compound; symmetry; functional; result
orthorhombic Mn₂AuGe₂; Pmma, #51; DFT-r2SCAN; "number of electrons in occupied 4p states per Ge atom 3.1; EF-referenced center of mass of the occupied Ge 4p partial DOS -3.57 eV"
monoclinic Hg₃Tl₄O₂; C2/m, #12; r2SCAN+rVV10; "number of electrons in occupied 2p states per O atom 4.9; EF-referenced center of mass of the occupied O 2p partial DOS -2.88 eV"
tetragonal Ce₂CoIn₈; P4/mmm, #123; DFT-r2SCAN; "number of electrons in occupied 5d states per Ce atom 2.6; EF-referenced center of mass of the occupied Ce 5d partial DOS -2.26 eV; number of electrons in occupied 4f states per Ce atom 1.1; EF-referenced center of mass of the occupied Ce 4f partial DOS -0.41 eV; number of electrons in occupied 3d states per Co atom 7.9; EF-referenced center of mass of the occupied Co 3d partial DOS -1.52 eV"
hexagonal LaSc₃; P6̄m2, #187; DFT-r2SCAN; "number of electrons in occupied 5d states per La atom 2.7; EF-referenced center of mass of the occupied La 5d partial DOS -1.12 eV; number of electrons in occupied 4f states per La atom 0.1; EF-referenced center of mass of the occupied La 4f partial DOS -0.62 eV; number of electrons in occupied 3d states per Sc atom 1.8; EF-referenced center of mass of the occupied Sc 3d partial DOS -0.82 eV"
Ti6FeGa2; P-62m; DFT-r2SCAN; "number of electrons in occupied 4p states per Ga atom 2.7; EF-referenced center of mass of the occupied Ga 4p partial DOS -2.32 eV"
CsLiTiS3; Cmcm; DFT-r2SCAN; "number of electrons in occupied 5p states per Cs atom 6.0; occupied Cs 5p band centre relative to the VBM -7.35 eV; number of electrons in occupied 3d states per Ti atom 2.6; number of electrons in occupied 3p states per S atom 4.9; occupied S 3p band centre relative to the VBM -1.81 eV"
Tl2PbNpI8; P2/m; r2SCAN+U; "number of electrons in occupied 6s states per Tl atom 2.0; occupied Tl 6s band centre relative to the VBM -4.12 eV; number of electrons in occupied 6p states per Tl atom 0.9; number of electrons in occupied 6s states per Pb atom 2.0; occupied Pb 6s band centre relative to the VBM -7.28 eV; number of electrons in occupied 6p states per Pb atom 1.5"
orthorhombic Mo₂OsB₂; Pnnm, #58; DFT-r2SCAN; "number of electrons in occupied 4d states per Mo atom 5.1; EF-referenced center of mass of the occupied Mo 4d partial DOS -3.76 eV; number of electrons in occupied 5d states per Os atom 6.8; EF-referenced center of mass of the occupied Os 5d partial DOS -3.92 eV; number of electrons in occupied 2p states per B atom 2.5; EF-referenced center of mass of the occupied B 2p partial DOS -5.47 eV"
rhombohedral Sc₂Te₃; R3̄, #148; r2SCAN+rVV10; "number of electrons in occupied 3d states per Sc atom 1.7; occupied Sc 3d band centre relative to the VBM -2.52 eV; number of electrons in occupied 5s states per Te atom 1.8; occupied Te 5s band centre relative to the VBM -10.99 eV; number of electrons in occupied 5p states per Te atom 4.6; occupied Te 5p band centre relative to the VBM -2.57 eV"
Ba2Pd3AuGa4; P-4m2; DFT-r2SCAN; "number of electrons in occupied 4s states per Ga atom 1.4; EF-referenced center of mass of the occupied Ga 4s partial DOS -6.16 eV; number of electrons in occupied 4p states per Ga atom 2.2; EF-referenced center of mass of the occupied Ga 4p partial DOS -2.67 eV"
monoclinic LaY₅P₆; C2/m, #12; DFT-r2SCAN; "number of electrons in occupied 5d states per La atom 2.0; number of electrons in occupied 4f states per La atom 0.2; EF-referenced center of mass of the occupied La 4f partial DOS -1.53 eV; number of electrons in occupied 4d states per Y atom 1.9; number of electrons in occupied 3p states per P atom 4.0; EF-referenced center of mass of the occupied P 3p partial DOS -2.05 eV"
triclinic KPdHCl₆; P1̄, #2; r2SCAN+rVV10; "number of electrons in occupied 3p states per K atom 6.0; occupied K 3p band centre relative to the VBM -11.72 eV; number of electrons in occupied 4d states per Pd atom 8.3; occupied Pd 4d band centre relative to the VBM -3.73 eV; number of electrons in occupied 1s states per H atom 0.5; occupied H 1s band centre relative to the VBM -6.30 eV"
orthorhombic Sc₃CoSb₂; Pnma, #62; DFT-r2SCAN; "number of electrons in occupied 5p states per Sb atom 4.0; EF-referenced center of mass of the occupied Sb 5p partial DOS -3.54 eV"
tetragonal RhCuSn₄; I4₁/amd, #141; DFT-r2SCAN; "number of electrons in occupied 5p states per Sn atom 2.6; EF-referenced center of mass of the occupied Sn 5p partial DOS -3.75 eV"
β-Li3TaO4; C2/c; DFT-r2SCAN; "number of electrons in occupied 5d states per Ta atom 2.4; occupied Ta 5d band centre relative to the VBM -3.28 eV; number of electrons in occupied 2p states per O atom 5.1; occupied O 2p band centre relative to the VBM -1.78 eV"
orthorhombic W₂Rh₃B₅; Imm2, #44; DFT-r2SCAN; "number of electrons in occupied 5d states per W atom 4.8; EF-referenced center of mass of the occupied W 5d partial DOS -3.70 eV; number of electrons in occupied 4d states per Rh atom 8.1; EF-referenced center of mass of the occupied Rh 4d partial DOS -3.49 eV; number of electrons in occupied 2p states per B atom 2.4; EF-referenced center of mass of the occupied B 2p partial DOS -4.93 eV"
cubic Pd₂AuSb; Fm3̄m, #225; DFT-r2SCAN; "number of electrons in occupied 4d states per Pd atom 9.4; EF-referenced center of mass of the occupied Pd 4d partial DOS -2.98 eV; number of electrons in occupied 5d states per Au atom 9.7; EF-referenced center of mass of the occupied Au 5d partial DOS -4.41 eV; number of electrons in occupied 5s states per Sb atom 1.7; EF-referenced center of mass of the occupied Sb 5s partial DOS -9.70 eV"
TiPd4Sn; C2/m; DFT-r2SCAN; "number of electrons in occupied 3d states per Ti atom 2.7; EF-referenced center of mass of the occupied Ti 3d partial DOS -2.35 eV; number of electrons in occupied 4d states per Pd atom 9.3; EF-referenced center of mass of the occupied Pd 4d partial DOS -3.21 eV; number of electrons in occupied 5s states per Sn atom 1.4; EF-referenced center of mass of the occupied Sn 5s partial DOS -8.13 eV"
MgSc2O4; Fd-3m; DFT-r2SCAN; "number of electrons in occupied 3d states per Sc atom 1.2; occupied Sc 3d band centre relative to the VBM -2.05 eV; number of electrons in occupied 2p states per O atom 5.1; occupied O 2p band centre relative to the VBM -1.58 eV"
monoclinic MnFe; C2/m, #12; DFT-r2SCAN; "number of electrons in occupied 3d states per Mn atom 5.7; EF-referenced center of mass of the occupied Mn 3d partial DOS -2.83 eV; number of electrons in occupied 3d states per Fe atom 6.7; EF-referenced center of mass of the occupied Fe 3d partial DOS -2.83 eV"
monoclinic Mg₂Cu₄Au₃; C2/m, #12; DFT-r2SCAN; "number of electrons in occupied 3d states per Cu atom 9.8; EF-referenced center of mass of the occupied Cu 3d partial DOS -2.76 eV; number of electrons in occupied 5d states per Au atom 9.8; EF-referenced center of mass of the occupied Au 5d partial DOS -5.14 eV"
La2Sc2Mg15; R-3m; DFT-r2SCAN; "number of electrons in occupied 5d states per La atom 2.9; EF-referenced center of mass of the occupied La 5d partial DOS -1.17 eV; number of electrons in occupied 4f states per La atom 0.1; EF-referenced center of mass of the occupied La 4f partial DOS -0.73 eV; number of electrons in occupied 3d states per Sc atom 2.0; EF-referenced center of mass of the occupied Sc 3d partial DOS -0.93 eV"
CsU2O6; Imma; r2SCAN+U; "number of electrons in occupied 5p states per Cs atom 6.0; occupied Cs 5p band centre relative to the VBM -7.79 eV; number of electrons in occupied 6d states per U atom 1.6; occupied U 6d band centre relative to the VBM -3.99 eV; number of electrons in occupied 5f states per U atom 2.4; occupied U 5f band centre relative to the VBM -2.22 eV"
ScU3O10; P-1; r2SCAN+U; "number of electrons in occupied 2p states per O atom 4.5; occupied O 2p band centre relative to the VBM -3.33 eV"
monoclinic Ca₈NiZn₂; C2/m, #12; DFT-r2SCAN; "number of electrons in occupied 3d states per Ni atom 9.2; EF-referenced center of mass of the occupied Ni 3d partial DOS -1.52 eV; number of electrons in occupied 3d states per Zn atom 10; EF-referenced center of mass of the occupied Zn 3d partial DOS -7.27 eV"
trigonal Ba₃LaNb₂O₉; P3̄m1, #164; DFT-r2SCAN; "number of electrons in occupied 4d states per Nb atom 2.7; EF-referenced center of mass of the occupied Nb 4d partial DOS -6.19 eV; number of electrons in occupied 2p states per O atom 5.0; EF-referenced center of mass of the occupied O 2p partial DOS -5.21 eV"
NiPdAu2Bi6; P21/c; r2SCAN+rVV10; "number of electrons in occupied 3d states per Ni atom 8.9; EF-referenced center of mass of the occupied Ni 3d partial DOS -1.99 eV; number of electrons in occupied 4d states per Pd atom 9.3; EF-referenced center of mass of the occupied Pd 4d partial DOS -3.14 eV; number of electrons in occupied 5d states per Au atom 9.6; EF-referenced center of mass of the occupied Au 5d partial DOS -4.84 eV"
orthorhombic NaCdVO₄; Cmcm, #63; DFT-r2SCAN; "number of electrons in occupied 4d states per Cd atom 9.9; occupied Cd 4d band centre relative to the VBM -6.18 eV; number of electrons in occupied 3d states per V atom 3.0; occupied V 3d band centre relative to the VBM -3.07 eV; number of electrons in occupied 2p states per O atom 5.0; occupied O 2p band centre relative to the VBM -2.11 eV"
Sb2O3; Pccn; DFT-r2SCAN; "number of electrons in occupied 5s states per Sb atom 1.5; occupied Sb 5s band centre relative to the VBM -6.44 eV; number of electrons in occupied 5p states per Sb atom 1.6; occupied Sb 5p band centre relative to the VBM -3.76 eV; number of electrons in occupied 2p states per O atom 5.0; occupied O 2p band centre relative to the VBM -3.49 eV"
SrAl2C2; P-3m1; DFT-r2SCAN; "number of electrons in occupied 3p states per Al atom 1.7; number of electrons in occupied 2p states per C atom 3.9; occupied C 2p band centre relative to the VBM -2.25 eV"
triclinic C₁₈H₁₄MnN₈O₄; P1̄, #2; r2SCAN+rVV10; "number of electrons in occupied 3d states per Mn atom 5.2; occupied Mn 3d band centre relative to the VBM -1.71 eV; number of electrons in occupied 2p states per C atom 2.5; occupied C 2p band centre relative to the VBM -6.09 eV; number of electrons in occupied 2p states per O atom 4.6; occupied O 2p band centre relative to the VBM -5.54 eV"
La2Y9Sc; P4/mmm; DFT-r2SCAN; "number of electrons in occupied 3d states per Sc atom 1.7; EF-referenced center of mass of the occupied Sc 3d partial DOS -0.71 eV"